We ran r²SCAN on Fe2SSe3 (Pm) (remark: signs depend on the cell's orientation) and found that its second harmonic generation (SHG) coefficient d11 is -43.3 pm/V, its second harmonic generation (SHG) coefficient d13 is -16.3 pm/V, its second harmonic generation (SHG) coefficient d31 is 13.4 pm/V, its second harmonic generation (SHG) coefficient d12 is -9.81 pm/V, its second harmonic generation (SHG) coefficient d32 is 9.47 pm/V and its second harmonic generation (SHG) coefficient d33 is -8.24 pm/V.
We ran r²SCAN on AgCdAlTe3 (Cm) (remark: signs depend on the cell's orientation) and found that its second harmonic generation (SHG) coefficient d11 is 80.9 pm/V, its second harmonic generation (SHG) coefficient d33 is -57.3 pm/V, its second harmonic generation (SHG) coefficient d13 is -42.9 pm/V, its second harmonic generation (SHG) coefficient d12 is -24.7 pm/V, its second harmonic generation (SHG) coefficient d32 is 17.2 pm/V and its second harmonic generation (SHG) coefficient d31 is -17.2 pm/V.